Computed values

PBE run on GaAlSb2(11-20) surface (R3m), 13.0 Å film finished: ionization energy = 4.63 eV